DFT results

The etch step (*O)3Si(OH) + HCl(g) → (*O)2SiCl(OH) + *OH (HCl breaking the Si-O back bond) on a-SiO₂, surface OH number density = 4.1 per nm² (reactant-state bonds at one Si centre: r(Si–O) = 1.59/1.61/1.64/1.65 Å, cell area = 1.45 nm²) was studied in r2SCAN+rVV10 (remark: one patch of a glass that a learned potential made; one site of one small amorphous model; the surface is metastable, as it has a lower form), where its r(Si-Cl) at the TS, bond formed equals 2.60 angstrom, its r(O-H) at the TS, bond formed equals 1.02 angstrom, its r(Cl-H) at the TS, bond broken equals 1.91 angstrom, its r(Si-O) at the TS, bond broken equals 1.76 angstrom and its lower bound on the magnitude of the transition-state imaginary frequency equals 114 cm^-1.

The etch step (*Si)2(*SiF)Si• + CH3Cl(g) → (*Si)2(*SiF)SiCl + CH3(g) (the dangling bond taking Cl from CH3Cl) on F-terminated Si(100)-(2×1) (one F per dimer atom) (A_cell = 1.18 nm²) was studied in r2SCAN+rVV10, where its Si-Cl distance at the transition state (a bond that the reaction forms) equals 2.33 Å, its scissile Cl–C bond length in the transition structure equals 2.06 angstrom and its TS imaginary frequency (lower bound) equals 335 cm^-1.